Relaxed structures from a DFT study of interstitial O near the interface of Al2O3 on GaN(0001)

They can include metastable forms and reference structures, such as a clean host or a free molecule. Learned potentials proposed many of the starting structures, and made any amorphous part.

A periodic cell (Al52Ga75H4N75O80, charge +1, net moment 1 μB), relaxed in r2SCAN:
286
Lattice="11.4785 0 0 -0.4415 11.47 0 -0.3313 -0.3754 23.6772" pbc="T T T"
N 7.873 5.511 0.047
N 0.786 10.072 0.038
N 8.767 2.466 0.092
N 2.525 3.998 0.075
N 6.532 0.17 0.24
N 0.339 1.686 0.19
N 10.957 4.801 0.154
N 4.745 6.244 0.172
N 6.959 8.548 0.154
N 3.901 9.364 0.186
N 5.552 3.193 0.27
N 1.685 7.056 0.258
N 10.04 7.835 0.305
N 9.149 10.894 0.281
Ga 2.158 2.191 0.695
Ga 7.428 3.757 0.682
Ga 2.527 10.622 0.721
Ga 8.299 0.738 0.834
Ga 5.107 1.366 0.77
Ga 10.498 3.013 0.777
Ga 4.236 4.519 0.84
Ga 1.229 5.239 0.809
Ga 9.578 6.017 0.82
Ga 6.552 6.745 0.771
Ga 3.481 7.577 0.81
Ga 0.341 8.351 0.838
Ga 5.665 9.814 0.822
Ga 10.964 11.331 0.787
Ga 8.678 9.09 0.882
N 5.169 1.409 2.728
N 2.108 2.197 2.679
N 10.499 2.969 2.727
N 7.385 3.719 2.672
N 6.522 6.779 2.736
N 2.531 10.617 2.702
N 10.95 11.37 2.736
N 8.28 0.691 2.769
N 4.286 4.495 2.777
N 1.226 5.257 2.754
N 9.605 6.011 2.769
N 3.433 7.558 2.755
N 0.35 8.32 2.775
N 8.718 9.088 2.809
N 5.645 9.846 2.763
Ga 5.629 3.203 3.346
Ga 6.514 0.164 3.386
Ga 3.406 0.919 3.369
Ga 0.349 1.688 3.36
Ga 8.724 2.476 3.372
Ga 2.527 3.964 3.391
Ga 10.938 4.746 3.393
Ga 7.832 5.493 3.365
Ga 4.758 6.282 3.381
Ga 1.671 7.038 3.398
Ga 10.053 7.801 3.393
Ga 6.954 8.56 3.404
Ga 3.861 9.354 3.366
Ga 0.789 10.104 3.398
Ga 9.176 10.882 3.39
N 6.517 0.169 5.329
N 3.409 0.925 5.321
N 0.34 1.684 5.319
N 8.735 2.463 5.325
N 5.638 3.214 5.302
N 2.527 3.971 5.341
N 10.937 4.74 5.346
N 7.84 5.505 5.315
N 4.753 6.285 5.328
N 1.658 7.032 5.347
N 10.056 7.799 5.343
N 6.961 8.577 5.347
N 3.858 9.349 5.321
N 0.776 10.096 5.344
N 9.181 10.874 5.341
Ga 4.306 4.491 5.934
Ga 11.384 -0.092 5.995
Ga 8.287 0.674 5.965
Ga 5.177 1.436 5.952
Ga 2.09 2.19 5.992
Ga 10.503 2.954 5.984
Ga 7.4 3.728 5.959
Ga 1.215 5.253 6.001
Ga 9.603 6.016 5.968
Ga 6.525 6.787 5.958
Ga 3.423 7.562 5.96
Ga 0.337 8.313 5.99
Ga 8.739 9.087 5.973
Ga 5.626 9.857 5.96
Ga 2.533 10.617 5.982
N -0.076 -0.106 7.949
N 8.295 0.658 7.91
N 5.169 1.437 7.894
N 2.089 2.187 7.946
N 10.516 2.937 7.941
N 7.411 3.725 7.903
N 4.307 4.497 7.874
N 9.602 6.008 7.914
N 6.537 6.801 7.897
N 3.422 7.561 7.905
N 0.343 8.301 7.94
N 8.762 9.081 7.919
N 5.626 9.867 7.901
N 2.526 10.615 7.925
N 1.212 5.247 7.966
Ga 6.514 0.188 8.546
Ga 8.737 2.438 8.549
Ga 5.631 3.22 8.509
Ga 4.766 6.283 8.496
Ga 6.977 8.603 8.516
Ga 3.86 9.351 8.543
Ga 3.418 0.916 8.592
Ga 0.345 1.655 8.647
Ga 2.568 3.963 8.556
Ga 10.899 4.734 8.586
Ga 7.841 5.513 8.564
Ga 1.672 7.043 8.582
Ga 10.062 7.774 8.587
Ga 0.785 10.069 8.623
Ga 9.194 10.867 8.583
N 5.626 3.242 10.428
N 4.778 6.303 10.415
N 6.985 8.657 10.439
N 6.495 0.237 10.478
N 3.395 0.914 10.537
N 8.738 2.439 10.478
N 2.597 3.959 10.511
N 10.868 4.731 10.549
N 7.81 5.522 10.516
N 10.065 7.741 10.532
N 3.849 9.368 10.473
N 9.219 10.876 10.521
N 0.345 1.625 10.635
N 1.693 7.017 10.555
N 0.797 10.006 10.579
Ga 1.216 5.203 11.005
Ga 7.387 3.709 11.054
Ga 4.37 4.541 11.085
Ga 6.508 6.862 11.073
Ga 3.482 7.581 11.079
Ga 8.768 9.102 11.093
Ga 5.629 9.92 11.056
Ga 8.275 0.66 11.182
Ga 5.154 1.499 11.153
Ga 2.121 2.2 11.23
Ga 10.468 2.919 11.158
Ga 2.532 10.603 11.22
Ga 9.53 6.012 11.279
Ga 0.332 8.226 11.259
Ga -0.516 11.263 11.314
H 8.304 0.583 12.712
O 1.082 5.014 12.825
O 6.582 7.391 12.826
O 4.835 1.85 12.93
O 7.304 3.351 12.862
O 4.747 4.737 12.934
O 3.892 7.516 12.866
O 9.073 8.959 12.91
O 5.338 10.03 12.86
O 1.829 2.448 13.065
O 10.381 2.992 13.081
O 9.03 6.128 13.117
O 0.222 7.839 13.145
O -0.255 10.707 13.097
O 2.546 10.841 13.086
Al 8.139 7.673 13.665
Al 5.584 3.25 13.754
Al 0.487 3.592 13.803
Al 5.294 8.414 13.793
Al 8.703 2.891 13.893
Al 4.045 6.08 13.895
Al 0.841 6.37 13.927
Al 4.166 10.952 13.927
Al 10.562 9.194 14.076
Al 1.129 11.12 14.322
Al 2.787 2.369 14.579
O 8.652 1.317 14.747
O 2.442 6.174 14.716
O -0.288 5.225 14.813
O 6.958 8.64 14.834
Al 9.346 5.737 14.896
O 4.248 9.446 14.929
O 5.522 0.488 15.041
O 4.123 3.486 15.018
O 5.079 6.882 15.042
O 9.643 7.629 15.072
O 3.028 0.711 15.23
O 0.417 0.768 15.199
O 6.68 2.965 15.198
O 8.98 4.022 15.168
O 0.695 9.587 15.207
O 9.426 10.241 15.209
Al 10.139 0.493 15.378
O 1.326 3.143 15.384
Al 7.021 1.174 15.605
O 7.534 5.959 15.611
Al 7.937 9.659 15.936
Al 6.499 7.327 16.103
Al 7.46 4.231 16.248
Al 4.489 0.847 16.545
Al 2.451 6.493 16.459
Al -0.154 5.082 16.624
Al 4.083 9.162 16.613
O 7.241 11.108 16.57
Al 0.588 1.974 16.665
Al 4.301 3.901 16.748
O 0.759 6.535 16.826
O 2.617 8.209 16.789
O 10.306 1.425 16.856
O 9.732 5.849 16.929
Al 0.971 9.02 16.855
Al 9.603 7.629 16.989
O 7.955 8.278 17.06
O 6.143 1.475 17.219
O 5.903 4.547 17.273
O 5.337 8.071 17.33
O 3.753 2.336 17.362
O 3.25 5.23 17.364
O 10.752 8.904 17.397
O 4.017 10.726 17.436
O -0.098 3.557 17.491
O 8.478 3.844 17.75
Al 9.558 2.495 18.019
Al 7.14 0.397 18.091
O 1.463 1.414 18.177
O 1.533 9.797 18.424
Al 9.056 5.396 18.649
O 8.502 1.202 18.753
Al 3.044 2.255 19.047
O 9.68 7.264 18.977
Al 5.068 7.708 19.04
Al 5.9 4.742 19.052
Al 10.254 9.307 19.077
Al 1.527 -0.087 19.181
O 2.045 3.797 19.192
O -0.645 11.024 19.233
Al 2.907 5.348 19.327
Al 4.102 10.623 19.33
O 5.907 10.819 19.266
Al 0.27 3.536 19.398
O 10.682 5.02 19.404
O 4.644 6.044 19.372
O 1.652 6.668 19.422
O 3.736 8.809 19.434
O 8.678 10.13 19.383
O 3.373 0.469 19.495
O 10.537 2.243 19.524
O 4.843 3.354 19.591
O 7.529 5.268 19.646
Al 1.93 8.449 19.644
Al 9.879 0.52 19.657
Al -0.215 6.699 19.802
O 6.476 8.123 19.947
Al 7.106 9.712 19.881
O 0.092 8.522 20.077
O 2.757 2.144 21.057
O 1.105 11.078 21.096
O 6.952 2.163 21.204
Al 5.532 3.07 21.177
O 0.514 3.751 21.298
O 3.067 5.105 21.256
O 3.955 10.622 21.335
O 9.405 0.638 21.42
O 5.888 4.844 21.528
O 2.028 8.585 21.481
Al 3.082 0.449 21.59
O 9.01 3.941 21.585
Al 7.651 5.19 21.598
O 10.784 6.37 21.559
O 8.025 6.958 21.722
O 7.232 9.778 21.654
Al 2.215 3.627 21.835
O 4.82 7.625 21.763
O 10.023 9.266 21.766
Al 0.46 9.535 21.752
Al 8.505 2.181 21.871
Al 6.612 8.082 21.882
Al 10.628 4.601 21.957
Al 4.478 5.866 21.974
Al 3.649 8.995 21.993
Al 8.772 10.489 22.131
Al 9.623 7.554 22.154
O 4.612 2.687 22.606
H -0.009 1.288 22.845
H 6.191 -0.227 22.894
H 1.352 6.713 22.914
N 3.076 0.516 23.629

A periodic cell (Al52Ga75H4N75O80, charge -2), relaxed in r2SCAN:
286
Lattice="11.4785 0 0 -0.4415 11.47 0 -0.3313 -0.3754 23.6772" pbc="T T T"
N 3.443 0.888 -0.001
N 5.653 3.25 0.015
N 0.805 10.07 0.037
N 8.779 2.475 0.144
N 2.566 3.992 0.059
N 7.892 5.511 0.075
N 6.558 0.177 0.234
N 0.329 1.678 0.23
N 10.979 4.795 0.163
N 4.757 6.266 0.195
N 6.959 8.562 0.169
N 3.906 9.363 0.194
N 1.693 7.055 0.261
N 10.044 7.837 0.31
N 9.163 10.89 0.288
Ga 5.166 1.486 0.642
Ga 2.163 2.192 0.638
Ga 7.39 3.748 0.701
Ga 4.322 4.455 0.729
Ga 2.557 10.639 0.728
Ga 8.315 0.741 0.844
Ga 10.517 3.003 0.789
Ga 1.283 5.22 0.777
Ga 9.597 6.01 0.831
Ga 6.562 6.751 0.774
Ga 3.489 7.576 0.817
Ga 0.353 8.35 0.833
Ga 5.663 9.84 0.819
Ga 10.983 11.34 0.781
Ga 8.681 9.095 0.889
N 5.2 1.443 2.667
N 2.125 2.204 2.678
N 10.517 2.976 2.747
N 7.417 3.734 2.705
N 4.321 4.489 2.72
N 1.247 5.261 2.743
N 6.541 6.789 2.745
N 2.547 10.621 2.713
N 10.962 11.368 2.743
N 8.299 0.696 2.782
N 9.627 6.018 2.781
N 3.446 7.564 2.765
N 0.362 8.326 2.776
N 8.728 9.093 2.818
N 5.654 9.859 2.767
Ga 3.44 0.942 3.322
Ga 0.377 1.694 3.346
Ga 5.65 3.214 3.324
Ga 2.563 3.967 3.349
Ga 6.514 0.191 3.36
Ga 8.743 2.486 3.376
Ga 10.965 4.751 3.387
Ga 7.851 5.503 3.371
Ga 4.77 6.268 3.351
Ga 1.684 7.037 3.387
Ga 10.067 7.808 3.393
Ga 6.959 8.571 3.402
Ga 3.873 9.36 3.365
Ga 0.805 10.111 3.394
Ga 9.19 10.888 3.392
N 6.524 0.179 5.319
N 3.43 0.932 5.301
N 0.352 1.687 5.32
N 8.745 2.467 5.339
N 5.649 3.222 5.299
N 2.545 3.98 5.324
N 10.949 4.747 5.35
N 7.852 5.516 5.328
N 4.763 6.287 5.316
N 1.668 7.038 5.345
N 10.065 7.806 5.348
N 3.87 9.352 5.325
N 0.787 10.1 5.346
N 9.188 10.878 5.348
N 6.968 8.585 5.352
Ga 5.189 1.445 5.941
Ga 4.319 4.495 5.922
Ga 3.436 7.563 5.949
Ga -0.083 -0.088 5.986
Ga 8.292 0.678 5.96
Ga 2.109 2.196 5.965
Ga 10.516 2.958 5.976
Ga 7.409 3.734 5.954
Ga 1.232 5.255 5.986
Ga 9.616 6.021 5.968
Ga 6.531 6.793 5.954
Ga 0.349 8.316 5.984
Ga 8.746 9.089 5.973
Ga 5.636 9.868 5.954
Ga 2.548 10.627 5.965
N -0.076 -0.104 7.945
N 8.292 0.664 7.915
N 5.173 1.446 7.893
N 2.094 2.194 7.934
N 10.516 2.946 7.941
N 7.41 3.735 7.91
N 4.311 4.507 7.872
N 9.604 6.016 7.921
N 6.536 6.811 7.903
N 3.425 7.567 7.903
N 0.344 8.305 7.939
N 8.76 9.083 7.925
N 5.629 9.878 7.903
N 2.531 10.622 7.917
N 1.214 5.254 7.961
Ga 8.735 2.446 8.541
Ga 5.628 3.229 8.506
Ga 2.568 3.973 8.539
Ga 4.764 6.293 8.495
Ga 6.971 8.615 8.52
Ga 3.861 9.36 8.536
Ga 6.509 0.198 8.55
Ga 3.42 0.923 8.575
Ga 0.344 1.661 8.624
Ga 10.901 4.742 8.58
Ga 7.839 5.525 8.563
Ga 1.674 7.05 8.576
Ga 10.063 7.783 8.587
Ga 0.789 10.075 8.607
Ga 9.192 10.872 8.574
N 5.615 3.249 10.435
N 4.771 6.312 10.422
N 6.481 0.247 10.493
N 3.393 0.915 10.528
N 8.73 2.448 10.479
N 2.591 3.97 10.499
N 7.804 5.533 10.525
N 10.061 7.749 10.537
N 6.972 8.669 10.452
N 3.846 9.373 10.474
N 9.209 10.877 10.516
N 0.332 1.624 10.618
N 10.865 4.738 10.552
N 1.69 7.022 10.558
N 0.796 10.008 10.565
Ga 7.379 3.715 11.048
Ga 1.214 5.209 11.006
Ga 10.465 2.922 11.147
Ga 4.362 4.55 11.083
Ga 6.501 6.873 11.08
Ga 3.479 7.589 11.083
Ga 8.76 9.103 11.096
Ga 5.616 9.931 11.079
Ga 8.274 0.66 11.173
Ga 5.139 1.508 11.164
Ga 2.114 2.201 11.185
Ga 2.527 10.603 11.209
Ga 9.529 6.019 11.285
Ga 0.33 8.231 11.262
Ga -0.52 11.253 11.292
H 8.304 0.581 12.701
O 1.079 5.017 12.831
O 6.554 7.399 12.84
O 4.78 1.89 12.946
O 7.282 3.357 12.861
O 4.731 4.756 12.943
O 3.867 7.537 12.884
O 9.042 8.948 12.917
O 5.286 10.056 12.885
O 1.838 2.444 13.008
O 10.375 3.003 13.076
O 9.028 6.131 13.132
O 0.21 7.817 13.148
O -0.273 10.653 13.065
O 2.513 10.822 13.079
Al 8.112 7.664 13.684
Al 5.572 3.273 13.768
Al 0.505 3.572 13.787
Al 5.267 8.446 13.821
Al 8.691 2.912 13.886
Al 4.033 6.1 13.906
Al 0.839 6.363 13.949
Al 4.101 10.981 13.984
Al 10.534 9.18 14.084
Al 1.084 11.092 14.307
Al 2.831 2.347 14.501
O 8.605 1.324 14.708
O 2.439 6.166 14.743
O 6.934 8.659 14.842
O -0.272 5.229 14.855
Al 9.361 5.753 14.922
O 4.122 3.491 15.033
O 4.241 9.477 14.985
O 5.514 0.513 15.067
O 0.369 0.782 15.092
O 5.061 6.898 15.058
O 9.624 7.655 15.082
O 3.056 0.69 15.179
O 6.664 2.989 15.212
O 8.954 4.046 15.156
O 0.657 9.566 15.21
O 9.4 10.271 15.196
Al 10.109 0.531 15.338
O 1.373 3.107 15.308
Al 7.012 1.194 15.622
O 7.519 5.99 15.603
Al 7.929 9.671 15.94
Al 6.475 7.348 16.125
Al 7.444 4.263 16.248
Al 2.454 6.508 16.49
Al 4.481 0.867 16.586
Al 0.608 1.977 16.591
O 7.245 11.121 16.582
O 10.266 1.589 16.733
Al -0.131 5.149 16.686
Al 4.069 9.208 16.682
Al 4.29 3.925 16.764
O 0.733 6.67 16.791
O 2.635 8.216 16.778
O 9.72 5.864 16.903
Al 0.934 8.946 16.858
Al 9.571 7.645 17.032
O 7.923 8.288 17.061
O 6.171 1.487 17.24
O 5.898 4.596 17.282
O 3.814 2.356 17.424
O 3.176 5.197 17.4
O 5.32 8.085 17.358
O 10.696 8.943 17.412
O 0.135 3.616 17.486
O 3.994 10.774 17.509
O 8.481 3.865 17.744
O 1.393 1.154 17.887
Al 9.533 2.496 18.021
Al 7.149 0.395 18.115
O 1.502 9.743 18.402
Al 9.051 5.41 18.661
O 8.528 1.198 18.761
O 9.647 7.245 18.961
Al 1.541 -0.082 19.115
Al 5.948 4.733 19.102
Al 5.039 7.708 19.074
Al 10.262 9.342 19.111
Al 3.581 2.371 19.243
O 10.706 5.028 19.28
O 5.899 10.843 19.295
O -0.644 11.034 19.331
Al 0.351 3.534 19.399
O 2.223 3.594 19.389
Al 2.911 5.307 19.447
O 4.647 6.025 19.381
O 1.645 6.623 19.413
O 3.71 8.821 19.44
O 8.663 10.127 19.372
O 10.573 2.273 19.468
Al 4.07 10.674 19.464
O 3.343 0.606 19.56
O 5.07 3.322 19.616
Al 9.914 0.569 19.707
O 7.551 5.27 19.688
Al 1.911 8.444 19.671
Al -0.23 6.667 19.809
Al 7.097 9.722 19.898
O 6.461 8.136 19.952
O 0.076 8.469 20.074
O 1.277 10.794 20.952
O 0.539 4.022 21.193
O 3.08 5.052 21.295
O 3.946 10.609 21.337
O 9.37 0.654 21.432
O 6.859 2.109 21.363
O 3.769 2.311 21.401
O 10.685 6.361 21.53
O 2.029 8.411 21.525
Al 2.886 0.606 21.643
Al 5.398 2.984 21.581
O 8.993 3.914 21.6
O 5.848 4.816 21.601
O 1.48 1.725 21.685
Al 7.616 5.164 21.659
O 7.977 6.95 21.745
O 7.245 9.773 21.665
Al 2.166 3.373 21.762
O 4.811 7.627 21.761
O 10.018 9.254 21.76
Al 0.491 9.454 21.758
Al 8.445 2.171 21.937
Al 6.588 8.089 21.899
Al 10.611 4.603 21.977
Al 4.452 5.87 22.003
Al 3.618 8.998 21.997
Al 8.783 10.494 22.139
Al 9.575 7.555 22.162
H 6.244 -0.234 22.889
H 0.169 1.349 22.876
H 1.392 6.718 22.917

A periodic cell (Al52Ga75H4N75O80, charge -2), relaxed in r2SCAN:
286
Lattice="11.4785 0 0 -0.4415 11.47 0 -0.3313 -0.3754 23.6772" pbc="T T T"
N 3.444 0.852 0.01
N 2.544 3.929 0.038
N 8.766 2.464 0.132
N 5.667 3.238 0.092
N 7.873 5.507 0.065
N 4.731 6.238 0.137
N 6.954 8.551 0.146
N 0.8 10.049 0.073
N 6.551 0.165 0.24
N 0.349 1.667 0.203
N 10.947 4.796 0.184
N 1.684 7.029 0.247
N 3.909 9.342 0.196
N 10.039 7.829 0.289
N 9.155 10.887 0.29
Ga 5.172 1.49 0.671
Ga 2.186 2.155 0.706
Ga 7.387 3.748 0.711
Ga 4.32 4.428 0.715
Ga 6.537 6.736 0.745
Ga 2.554 10.608 0.746
Ga 8.307 0.738 0.849
Ga 10.497 3.001 0.778
Ga 1.267 5.187 0.758
Ga 9.569 6.014 0.829
Ga 3.484 7.546 0.799
Ga 0.342 8.322 0.835
Ga 5.667 9.825 0.82
Ga 10.974 11.314 0.795
Ga 8.677 9.08 0.875
N 5.196 1.427 2.688
N 2.122 2.183 2.69
N 10.519 2.961 2.736
N 7.425 3.73 2.72
N 4.309 4.482 2.715
N 1.245 5.245 2.729
N 6.53 6.78 2.726
N 3.442 7.551 2.75
N 2.547 10.606 2.724
N 10.96 11.361 2.747
N 8.297 0.689 2.785
N 9.619 6.016 2.78
N 0.359 8.312 2.776
N 8.726 9.084 2.808
N 5.654 9.849 2.766
Ga 3.445 0.921 3.344
Ga 5.65 3.21 3.316
Ga 4.765 6.258 3.347
Ga 6.516 0.179 3.369
Ga 0.367 1.684 3.362
Ga 8.743 2.479 3.382
Ga 2.56 3.962 3.354
Ga 10.959 4.744 3.377
Ga 7.845 5.502 3.37
Ga 1.682 7.022 3.381
Ga 10.063 7.801 3.395
Ga 6.957 8.558 3.396
Ga 3.876 9.342 3.365
Ga 0.804 10.097 3.398
Ga 9.184 10.878 3.393
N 6.528 0.174 5.324
N 3.431 0.927 5.311
N 0.354 1.683 5.325
N 8.751 2.462 5.342
N 5.651 3.219 5.295
N 2.545 3.975 5.324
N 10.951 4.743 5.342
N 7.854 5.517 5.326
N 4.765 6.284 5.311
N 1.67 7.032 5.339
N 10.068 7.804 5.348
N 6.972 8.582 5.346
N 3.873 9.347 5.324
N 0.789 10.096 5.348
N 9.191 10.874 5.348
Ga 5.194 1.444 5.944
Ga 7.412 3.733 5.949
Ga 4.321 4.492 5.92
Ga 3.437 7.558 5.948
Ga -0.081 -0.092 5.992
Ga 8.296 0.674 5.965
Ga 2.112 2.193 5.974
Ga 10.52 2.958 5.982
Ga 1.232 5.252 5.987
Ga 9.619 6.018 5.966
Ga 6.533 6.791 5.952
Ga 0.352 8.312 5.985
Ga 8.749 9.086 5.975
Ga 5.64 9.863 5.956
Ga 2.552 10.621 5.971
N 8.299 0.666 7.918
N 5.181 1.449 7.895
N 2.101 2.198 7.937
N 10.526 2.95 7.945
N 7.421 3.739 7.903
N 4.317 4.511 7.867
N 9.614 6.019 7.918
N 6.545 6.813 7.897
N 3.429 7.571 7.899
N 0.352 8.308 7.939
N 8.769 9.087 7.926
N 5.636 9.88 7.904
N 2.538 10.626 7.921
N -0.07 -0.098 7.95
N 1.222 5.258 7.961
Ga 8.743 2.45 8.542
Ga 5.639 3.235 8.5
Ga 2.576 3.977 8.544
Ga 4.772 6.298 8.488
Ga 6.98 8.616 8.518
Ga 3.868 9.362 8.538
Ga 6.516 0.201 8.555
Ga 3.428 0.931 8.582
Ga 0.355 1.667 8.634
Ga 10.91 4.747 8.585
Ga 7.848 5.529 8.56
Ga 1.68 7.054 8.579
Ga 10.072 7.786 8.59
Ga 0.796 10.079 8.61
Ga 9.198 10.876 8.58
N 5.634 3.263 10.422
N 4.785 6.325 10.408
N 6.988 8.673 10.446
N 6.492 0.253 10.501
N 3.403 0.932 10.534
N 8.744 2.455 10.477
N 2.604 3.98 10.502
N 7.819 5.54 10.52
N 10.075 7.757 10.541
N 3.857 9.381 10.475
N 9.217 10.886 10.522
N 0.35 1.638 10.627
N 10.878 4.748 10.555
N 1.698 7.035 10.559
N 0.806 10.021 10.568
Ga 7.395 3.725 11.046
Ga 1.228 5.22 11.01
Ga 4.379 4.563 11.074
Ga 6.513 6.875 11.078
Ga 3.491 7.592 11.084
Ga 8.772 9.109 11.099
Ga 5.632 9.929 11.071
Ga 8.284 0.673 11.178
Ga 5.153 1.529 11.165
Ga 2.13 2.219 11.215
Ga 10.479 2.933 11.151
Ga 2.54 10.618 11.205
Ga 9.538 6.026 11.291
Ga 0.342 8.247 11.266
Ga -0.51 11.271 11.293
H 8.321 0.617 12.711
O 1.105 5.044 12.835
O 6.591 7.407 12.831
O 4.801 1.958 12.925
O 7.31 3.38 12.861
O 4.764 4.801 12.91
O 3.884 7.523 12.877
O 9.067 8.963 12.918
O 5.322 10.02 12.881
O 1.842 2.477 13.043
O 10.385 3.022 13.071
O 9.046 6.146 13.136
O -0.252 10.693 13.068
O 2.542 10.853 13.076
O 0.229 7.874 13.169
Al 8.143 7.677 13.688
Al 5.594 3.327 13.75
Al 0.499 3.61 13.811
Al 5.294 8.399 13.814
Al 8.713 2.916 13.883
Al 4.012 6.088 13.925
Al 0.822 6.388 13.945
Al 4.137 10.914 13.954
Al 10.555 9.208 14.088
Al 1.1 11.203 14.284
Al 2.834 2.436 14.549
O 8.635 1.35 14.759
O -0.288 5.231 14.815
O 2.411 6.26 14.751
Al 9.351 5.757 14.943
O 6.958 8.64 14.856
O 5.494 0.503 15.017
O 0.327 0.883 15.045
O 4.129 3.62 14.988
O 5.085 6.89 15.035
O 4.23 9.43 14.965
O 9.661 7.654 15.102
O 3.005 0.759 15.189
O 6.652 2.991 15.209
O 8.963 4.037 15.159
O 9.41 10.242 15.193
O 0.68 9.732 15.261
Al 10.097 0.488 15.375
O 1.379 3.178 15.359
Al 6.995 1.19 15.599
O 7.516 5.966 15.603
Al 7.946 9.647 15.963
Al 6.49 7.326 16.125
Al 7.463 4.239 16.279
Al 4.468 0.88 16.537
Al 2.384 6.553 16.508
Al 0.573 1.938 16.583
Al -0.185 5.012 16.647
O 7.23 11.108 16.555
Al 4.336 4 16.738
Al 4.041 9.175 16.659
O 2.513 8.293 16.837
O 10.321 1.202 16.94
O 9.707 5.828 16.899
O 0.736 6.418 16.937
Al 0.974 9.29 16.945
Al 9.63 7.614 17.091
O 7.963 8.27 17.086
O 6.129 1.464 17.204
O 3.784 2.411 17.28
O -0.272 3.413 17.294
O 5.938 4.557 17.338
O 3.358 5.374 17.33
O 5.306 8.07 17.334
O 3.969 10.766 17.438
O 10.766 8.954 17.462
O 8.486 3.809 17.744
O 1.554 1.308 17.931
Al 9.651 2.498 17.958
Al 7.146 0.414 18.085
O 1.509 9.956 18.551
Al 9.09 5.314 18.685
O 8.479 1.242 18.756
Al 2.951 2.31 18.895
O 2.006 3.924 18.937
O 9.697 7.15 18.957
Al 5.058 7.7 19.056
Al 10.36 9.459 19.136
Al 5.889 4.65 19.163
O 5.922 10.799 19.231
Al 2.917 5.369 19.324
Al 4.097 10.665 19.346
Al 1.531 0.202 19.413
O 10.773 4.926 19.351
O 4.66 6.039 19.443
O 1.694 6.713 19.447
O 3.733 8.834 19.399
O 8.714 10.146 19.351
O 10.505 2.273 19.529
O -0.613 11.142 19.453
O 3.461 0.596 19.595
O 4.796 3.324 19.648
Al 9.838 0.594 19.692
Al 0.414 3.365 19.655
O 7.542 5.194 19.7
Al 1.922 8.504 19.655
Al -0.184 6.638 19.766
Al 7.138 9.703 19.848
O 6.487 8.122 19.927
O 0.087 8.512 20.092
O 1.651 2.046 20.35
O 3.061 4.973 21.221
O 1.239 11.049 21.234
O 6.791 2.106 21.334
O 4.024 10.582 21.338
O 9.322 0.654 21.438
Al 5.292 2.946 21.428
O 0.542 3.901 21.416
O 10.729 6.358 21.522
O 2.043 8.555 21.498
Al 3.229 0.465 21.641
O 8.974 3.901 21.619
O 5.827 4.769 21.563
Al 7.598 5.141 21.63
O 7.258 9.758 21.627
Al 2.25 3.372 21.736
O 7.995 6.932 21.727
O 4.816 7.61 21.739
O 3.701 2.215 21.75
O 10.03 9.277 21.777
Al 0.501 9.531 21.799
Al 8.383 2.168 21.916
Al 4.435 5.836 21.922
Al 6.605 8.074 21.868
Al 10.58 4.614 21.996
Al 3.658 8.978 22.008
Al 9.599 7.553 22.129
Al 8.771 10.495 22.14
H 6.246 -0.239 22.895
H 0.011 1.272 22.858
H 1.358 6.687 22.903
